formula & case & theory & remark & result \\
\hline
tungsten interstitial in amorphous W4N & relaxed from the largest voids, mean over sites & RPBE on r²SCAN geometries & the same calculation in r2SCAN missed its lab check; a learned potential made the glass; single hops understate the barrier to diffusion & energy barrier of the most facile single hop 1.32 eV; solution energy at the saddle point of the lowest-barrier hop, relative to bulk W 2.97 eV \\
lithium interstitial in amorphous W2N & relaxed from the largest voids, mean over sites & PBEsol on r²SCAN geometries & the same calculation in r2SCAN missed its lab check; a learned potential made the glass; the glass settled further at some sites; some hops don't start from their lowest state; a lower path may be missing; single hops understate the barrier to diffusion & energy barrier of the most facile single hop 1.39 eV; solution energy at the saddle point of the lowest-barrier hop, relative to bulk Li 0.44 eV \\
copper interstitial in amorphous TiB2 & relaxed from the largest voids, mean over sites & r2SCAN & this method missed its lab check; a learned potential made the glass; the glass settled further at some sites; other atoms move most in some hops; single hops understate the barrier to diffusion & energy barrier of the most facile single hop 1.81 eV; solution energy at the saddle point of the lowest-barrier hop, relative to bulk Cu 1.80 eV \\
titanium interstitial in amorphous Ru37Ta37N26 & relaxed from the largest voids, mean over sites & r2SCAN & this method missed its lab check; a learned potential made the glass; single hops understate the barrier to diffusion & energy barrier of the most facile single hop 1.72 eV; solution energy at the saddle point of the lowest-barrier hop, relative to bulk Ti 0.80 eV \\
copper interstitial in amorphous Ni55W45 & relaxed from the largest voids, mean over sites & PBEsol on r²SCAN geometries & the same calculation in r2SCAN missed its lab check; a learned potential made the glass; single hops understate the barrier to diffusion & energy barrier of the most facile single hop 1.82 eV \\
tantalum interstitial in amorphous Ta50N32O18 & relaxed from the largest voids, mean over sites & r2SCAN & this method missed its lab check; a learned potential made the glass; single hops understate the barrier to diffusion & energy barrier of the most facile single hop 1.32 eV; solution energy at the saddle point of the lowest-barrier hop, relative to bulk Ta 1.21 eV \\
hafnium interstitial in amorphous Ti37Al27C36 & relaxed from the largest voids, mean over sites & RPBE on r²SCAN geometries & the same calculation in r2SCAN missed its lab check; a learned potential made the glass; single hops understate the barrier to diffusion & energy barrier of the most facile single hop 1.74 eV; solution energy at the saddle point of the lowest-barrier hop, relative to bulk Hf 1.49 eV \\
silicon interstitial in amorphous MoN & relaxed from the largest voids, mean over sites & RPBE on r²SCAN geometries & the same calculation in r2SCAN missed its lab check; a learned potential made the glass; some hops end in hardly any well; single hops understate the barrier to diffusion & energy barrier of the most facile single hop 1.54 eV; solution energy at the saddle point of the lowest-barrier hop, relative to bulk Si 1.52 eV \\